Computed values

GdxY1−xVO4 (x = 0.625) [I4_1/amd, #141], configurationally random alloy
functional: HSE06
calculated band gap: 4.5 eV

o-hafnia [Pca2_1, #29], Al_Hf-Mg_Hf pair
functional: r2SCAN
remark: the host may rearrange around Al_Hf–Mg_Hf(0); the host may rearrange around Mg_Hf(0)
binding energy (positive if they attract) (Al_Hf(0) + Mg_Hf(0) → Al_Hf–Mg_Hf(0)): 1.24 eV

Li2HPO3·H2O [P2_1/c, #14], Mg_Li, position 4e, fractional coordinates 0.19, 0.68, 0.61, with the crystal's decomposition phases as atomic reservoirs
functional: r²SCAN+rVV10 with HSE06 band edges
formation energy with Fermi level in mid gap: 1.14 eV

rhombohedral YOF [R-3m], interstitial Y
functional: r²SCAN with HSE06 band edges
remark: further charges may be stable
zero phonon line (hole capture at charge +2): 4.20 eV
relaxation energy (hole capture at charge +2): 0.97 eV
mean phonon energy (hole capture at charge +2): 60 meV
lower bound on the Huang Rhys factor (hole capture at charge +2): 16.2
classical barrier to nonradiative capture (hole capture at charge +2): 2.69 eV
emission peak if radiative (hole capture at charge +2): 3.23 eV

(100) CuPdCa2 surface [P2_1/m, #11], top layer 2 Ca, then PdCu
functional: r2SCAN
tensile surface stress averaged over directions: 0.7 N/m

(10-11) tungsten tetraboride surface [P6_3/mmc, #194], top layer B, then 2 B
functional: r2SCAN
work function: 5.1 eV

gunningite (ZnSO4·H2O), (11-1) slab, top layer O, then SOH
functional: r2SCAN
surface energy: 0.6 J/m²

(012) C7H6NNaO3S2 surface [P2_12_12_1, #19], top layer H, then H, H and NaHOS
functional: r²SCAN+rVV10
filled surface states above valence top: 0.26 eV
empty surface states below conduction bottom: 0.17 eV
tensile surface stress averaged over directions: 0.0 N/m

HgK4As2 [R-3m, #166], V_Hg⁰, under mercury-rich conditions
functional: r²SCAN+rVV10
remark: ends as As on Hg's site beside a vacancy of As
defect formation energy: 1.8 eV

Pt2CuS4 [P2/m, #10], Br_S, Wyckoff site 2m, x = 0.25, y = 0, z = 0.76
functional: r²SCAN with HSE06 band edges
transition level above valence band (+1/0): 0.87 eV
transition level below conduction band (+1/0): 0.03 eV

low quartz (silica), F_O-Mg_Si pair
functional: HSE06
binding energy (positive if they attract) (F_O(+1) + Mg_Si(-1) → F_O–Mg_Si(0)): 3.06 eV
binding energy (positive if they attract) (F_O(+1) + Mg_Si(-2) → F_O–Mg_Si(-1)): 4.15 eV

(100) Cu3SmBa2O6 surface [P4/mmm, #123], top layer Cu2.5O3 (out of Cu3O4), then Ba2SmO2
functional: r2SCAN
work function: 5.1 eV